Rh (#225), cleavage fracture along a (111) sheet of H_i defects, Γ_H = 5.33 nm⁻² (1 per 3 primitive 2D cells), cell charge q = 0, cleaved between atomic planes spaced by 2.19 Å by r2SCAN (remark: r2SCAN probably overstates the clean faces' magnetism) → change in relaxed work of separation per H atom (bulk-to-surface segregation energy, negative if embrittling) -0.85 eV, relative change in relaxed work of separation with respect to the pure crystal -15.9 %